Simulation summary

[rev-vdW-DF2] 3-monolayer WS2 film with AbA–BcB–CaC stacking order, sites lettered from the bottom, anions in capitals (remark: not checked against measurements; this method probably binds layers somewhat too strongly): interlayer binding energy (per interface) = 22.44 meV/Å²
[rev-vdW-DF2//r2SCAN+rVV10] 4H-SiC(0001) surface with each topmost Si atom terminated by one H atom, etch step (*C)3Si• + SF4(g) → (*C)3SiF + SF3(g) (the dangling bond taking F from SF4), 0.98 nm² cell (remark: not checked against measurements; a structure isn't fully relaxed; on the hexagonally stacked one of this polytype's two terraces): reaction energy (from the separated reactants to the separated products) = -2.48 eV, desorption energy of the gaseous product = 0.21 eV
[transition-state theory on r2SCAN+rVV10] W adatom on pseudomorphic 2 ML Ta/Mo(110) (remark: not checked against measurements; the added element's arrangement is assumed): rate per path of hopping in the easiest direction (25 °C) = 42 s⁻¹, rate per path of hopping in the easiest direction (100 °C) = 5900 s⁻¹, rate per path of hopping in the easiest direction (250 °C) = 1.6e+06 s⁻¹, rate per path of hopping in the easiest direction (400 °C) = 3.6e+07 s⁻¹
[HSE06 on r2SCAN geometries] interstitial Ti impurity in hydrogenated silicon carbonitride dielectric (amorphous SiCN:H, [H] = 39 at.%), Fermi level at mid-gap (remark: not checked against measurements; the glass is a bond-switching model; no lower charge was tried): most stable charge state = 1 e